C substituting for Si at the Σ5 (210)[001] symmetric tilt grain boundary in fluorite NiSi2 (substituting for Si 1.1 Å from the boundary plane, one solute atom per 1.30 nm²) was studied in r2SCAN meta-GGA (remark: not checked against measurements; the solute relaxes over 1 Å off that site), where its segregation energy from its most stable form, off the lattice sites beside an empty Si site, in bulk NiSi2 (negative if bound) equals -1.42 eV.